Computed values

We ran GGA-PBE on Nb substituting for Hf in hafnium molybdenum carbide HfMoC2 in P-3m1 (1 in 9) and found that its energy of substitution is 0.48 eV.
We ran GGA-PBE on a neutral Si vacancy in Ge7Si in Pmm2 (under +3% of biaxial strain in the (100) plane ({110} on the underlying cubic axes), 32-atom cell) and found that its calculated energy separation between the highest filled and lowest empty states is 0.000 eV.
We ran r2SCAN meta-GGA on the (10-10) surface of hcp Pb in P63/mmc (14.9 Å film) and found that its average DOS within approximately ±0.2 eV of the Fermi level is 0.455 states/eV per atom.
We ran PET-MAD-S 1.6 (machine-learned potential) on Ti4NbRuC3N3 in Pm and found that its aggregate shear-wave velocity V_S is 4.721 km s⁻¹ and its Debye temperature from elastic constants is 721.7 K.
When MnCrFe8B4Si2 in I4/m is calculated with TPSS, the magnetization M is 0.93 μB/atom.
We ran GGA-PBE on Sb4Se3Te3 in Pm (remark: doubtful: the gap is so narrow that the bands may be crossed or inverted) and found that its calculated band-gap energy is 0.14 eV. In experiments on Sb2Se1.5Te1.5 (alloy), the optical gap is 0.09 eV (optical properties).
We ran GGA-PBE on the (11-20) facet of ferroelectric LiNbO3 in R3c (5.2 Å film) and found that its surface energy γ is 0.75 J m⁻².
We ran PBE+D3 on a neutral P-on-Be antisite in K4BePAs in R3m (28-atom cell, from the pure elements) (remark: doubtful: it includes the strain energy of another functional's geometry) and found that its formation enthalpy is 0.09 eV.
When antifluorite Mg2Ge is calculated with PET-OMAD-S (machine-learned potential), the formation energy from the elements is -0.29 eV/atom. In experiments on Mg2Ge (Fm-3m), the formation enthalpy is -115.2 kJ/mol (cubic, 298 K).
We ran PET-OMat-S (machine-learned potential) on intermetallic TiW4 in C2/m and found that its Voigt–Reuss–Hill shear modulus is 89.94 GPa and its Hill Young's modulus E_H is 241.0 GPa.
When the (001) facet of niobium germanide NbGe2 in I4/mmm (8.5 Å film) is calculated with GGA-PBEsol, the surface energy γ is 1.42 J m⁻².
When SnPtS2Se2 in P2/m is calculated with DFT-LDA, the lowest q = 0 optical phonon frequency ν_opt (minus sign if imaginary) is 95.83 cm⁻¹.